At the r²SCAN+rVV10 level, Al dopant on the Hf site at the 180° (110) domain wall in orthorhombic Pca2_1 HfO$_{2}$ (with the tetragonal pattern reversed and the polar layers in register, charge -1, defect at (0, 0, 0) of the non-polar parent's cell, one defect per 73 Å² of wall) (remark: not checked against measurements; uncorrected for its images' field, which can attract the wall) shows a trapping energy of the defect at the domain wall, positive if attractive of 0.104 eV and an absolute domain-to-domain energy difference of the defect of 0.001 eV.
At the transition-state theory with Eckart tunneling on ωB97M-V//ωB97X-D3(BJ) level, the gas-phase addition of N$_{2}$H$_{4}$ to VOCl$_{3}$ to form V(NH$_{2}$NH)(OH)Cl$_{3}$ (remark: not checked against measurements; may be far slower at low pressure) shows a log10 per-collision reaction probability (HPL, 100 °C) of -18.8, a log10 per-collision reaction probability (HPL, 200 °C) of -16.3, a log10 per-collision reaction probability (HPL, 300 °C) of -14.5 and a log10 per-collision reaction probability (HPL, 400 °C) of -13.2.
According to PBEsol, Cu_i at the pure edge dislocation, b = (1/2)⟨110⟩, in copper [Fm-3m, #225] (Burgers vector 1/2⟨110⟩, line along ⟨112⟩, glide plane (111), one defect per 8.7 Å of line) has a core-centre distance of the minimum-energy site of 3.8 Å and an excess Voronoi volume of the lowest-energy site, evaluated in the undecorated dislocation core of 2.6 %.
According to LAK on r²SCAN geometries, an O atom (bonded to 2 Ga and 1 Zn; 3.90 Å from the defect) at an O vacancy holding one H (charge +1; as H on metal; the missing O was bonded to 3 Ga; nearest metals Ga at 1.8 Å, Ga at 2.0 Å, Ga at 2.3 Å, Ga at 3.3 Å and Zn at 3.4 Å) in amorphous Ga-Zn-O with Ga:Zn = 2:1 (remark: such values missed their lab check; a learned potential made the glass) has a C_Q(¹⁷O) of 5.63 MHz.
According to HISS, Si on the N site neighboring the N vacancy in β-trisilicon tetranitride [P6$_{3}$/m, #176] (on the N site with 3 Si neighbours at a mean 1.73 Å and the N site with 3 Si neighbours at a mean 1.74 Å, net spin 0 μB at charge +2 and 1 μB at charge +1, in a metastable form at charge +2) (remark: such values missed their lab check) has a reorganization energy in charge state +2, from the optimized geometry of charge state +1 of 1.10 eV, a Huang–Rhys factor for lattice relaxation after the charge-state change +1 → +2, evaluated in charge state +2 of 25, an effective phonon energy at charge +2, +2/+1 configuration coordinate of 39 meV, a reorganization energy in charge state +1, from the optimized geometry of charge state +2 of 1.20 eV, a Huang–Rhys factor for lattice relaxation after the charge-state change +2 → +1, evaluated in charge state +1 of 24 and an effective phonon energy at charge +1, +2/+1 configuration coordinate of 45 meV.
According to r²SCAN ΔSCF on r²SCAN+rVV10 geometries, a C atom (bonded to O, and to 3 Rh of the surface) of intact adsorbed CO on uncovered (111) face of rhodium (coverage 1.01 per nm²) (remark: not checked against measurements) has a BE(C 1s) + Φ(adsorbate-free surface) − BE(C 1s, C bonded to O in CO gas) of -5.97 eV, a C 1s BE shift, initial-state part (adsorbate-free surface WF added, reference: C bonded to O in gas-phase CO) of 0.23 eV and a final-state contribution to the C 1s core-level shift relative to C bonded to O in gas-phase CO, with the work function of the adsorbate-free surface added of -6.20 eV.
At the PBE0-D3(BJ) level, the gas-phase reaction RuCpEt(CO)2 + H2 → RuCpH(CO)2 + C2H6 (remark: not checked against measurements; oxidative addition wasn't searched) shows a Δ‡H (one step, 298 K, from separated reactants) of 183.9 kJ/mol and a S(TS) − ΣS(separated reactants) at 298 K and 1 bar, one step of -107 J/(mol K).
According to LAK, fluorite-type PtGa2 [Fm-3m] (remark: not checked against measurements) has a G/A (ballistic) across (001) of 0.937 ×10¹⁵ S/m², a G/A (ballistic) across (110) of 0.889 ×10¹⁵ S/m², a G/A (ballistic) across (111) of 0.929 ×10¹⁵ S/m² and a ballistic conductance per area, mean over all planes of 0.918 ×10¹⁵ S/m².
At the transition-state theory on rev-vdW-DF2//r²SCAN+rVV10 level, tetrakis(dimethylamido)hafnium adsorbed on a full inhibitor layer of butanethiol (bound by BuSH + OH* → C4H9S* + H2O; 5.2 per nm²), less one molecule per cell, on amorphous InGaZnO$_{4}$ with 6.9 OH per 100 Å² of surface (1.16 nm² cell, gas at 10 Pa) (remark: not checked against measurements; one patch of a glass that a learned potential made; the slab has a lower form; with estimated vibrations) shows a log10 θ$_{eq}$ of the intact molecule at 250 °C, neglecting reactions of -11.4.
According to ωB97X-D3(BJ), gaseous Mo(NtBu)2Me2⁺ (doublet, cation of: bis(tert-butylimido)dimethylmolybdenum) has a centre-to-ligand Mo–N distance of 1.736 Å, a centre-to-ligand Mo–C distance of 2.079 Å, a C–Mo–C valence angle of 118 deg, a θ_C-Mo-N of 109 deg and a N–Mo–N valence angle of 101 deg.
At the RPBE//rev-vdW-DF2 level, the elementary step cyclo[CH(SiH$_{2}$)CHCHCHCH]* → cyclo[CH(SiH)CHCHCHCH]* + H* on the Co/Si-terminated CoSi(100) surface (remark: the top lies below the separated reactants or products) shows an intrinsic activation energy of the surface step, from the adsorbed reactant of 0.10 eV.
At the binary-encounter-Bethe (BEB) theory on Hartree-Fock orbitals with an ωB97M-V threshold level, gaseous MoCl2(CO)2 (name: dicarbonyldichloromolybdenum) (remark: not checked against measurements; Hartree-Fock's electronic state may differ from DFT's) shows a total EI cross section (70 eV) of 15.3 Å², a total EI cross section (100 eV) of 15.2 Å², a total EI cross section (200 eV) of 12.4 Å², a total EI cross section (500 eV) of 7.44 Å² and a total EI cross section (1000 eV) of 4.56 Å².